Calculated properties

| Compound | Symmetry | System | Method | Remark | Result |
|---|---|---|---|---|---|
| ScV2 | I4/mmm | (110) surface, 11.2 Å film | DFT-HSE06 | - | mean density of states in a window of roughly ±0.2 eV centred on EF 0.620 states/eV per atom |
| Ti4Pd4Au3 intermetallic | I4/mmm, No. 139 | (101) surface, film 9.9 angstroms in thickness | GAM | - | mean density of states in a window of roughly ±0.2 eV centred on EF 1.306 states/eV per atom |
| PtAuCuIn intermetallic | I-4m2, No. 119 | - | DFT-r2SCAN | - | mean density of states in a window of roughly ±0.2 eV centred on EF 0.306 states/eV per atom; average vF 9.485 10⁵ m/s |
| Nb3C2 | R-3c | - | DFT-HSE06 | - | mean density of states in a window of roughly ±0.2 eV centred on EF 0.435 states/eV per atom |
| BaZn2Al5 intermetallic | Immm, No. 71 | - | GAM | - | mean density of states in a window of roughly ±0.2 eV centred on EF 0.299 states/eV per atom |
| YPd2Sn intermetallic | Fm-3m, No. 225 | - | mBEEF | - | mean density of states in a window of roughly ±0.2 eV centred on EF 0.467 states/eV per atom; average vF 5.571 10⁵ m/s |
| (11-20)-oriented Hf4AlC2Se surface | P-6m2, No. 187 | film 8.3 angstroms in thickness | vdW-DF3-opt1 | - | mean density of states in a window of roughly ±0.2 eV centred on EF 0.553 states/eV per atom |
| ScBiSe | P4/nmm | (110) surface, 5.4 Å film | DFT (LDA) | doubtful | mean density of states in a window of roughly ±0.2 eV centred on EF 0.611 states/eV per atom |
| Ca2PtAu | P4/mmm | (110) surface, 7.4 Å film | r2SCAN+SOC | doubtful | mean density of states in a window of roughly ±0.2 eV centred on EF 0.397 states/eV per atom |
| BaRh4Sn6 intermetallic | I-42m, No. 121 | (001) surface, film 14.4 angstroms in thickness | DFT-PBEsol | - | mean density of states in a window of roughly ±0.2 eV centred on EF 0.484 states/eV per atom |
| Rh2ZnGe | Fm-3m | (110) surface, 6.3 Å film | optB88-vdW | - | mean density of states in a window of roughly ±0.2 eV centred on EF 0.544 states/eV per atom |
| Hf2Co2Au intermetallic | P4/mbm, No. 127 | (100) surface, film 3.5 angstroms in thickness | DFT (LDA) | - | mean density of states in a window of roughly ±0.2 eV centred on EF 1.055 states/eV per atom; largest local spin magnetic moment μ_spin 0.633 Bohr magnetons |